Calculated properties

| crystal | space group | method | remark | energy of formation [eV/atom] |
|---|---|---|---|---|
| cubic TiRuAl2 | F-43m | DFT (LDA) | doubtful: it includes the strain energy of another functional's geometry | -0.57 |
| orthorhombic SiGeN2 | Pmn2_1 | r2SCAN+D3(BJ) | - | -0.56 |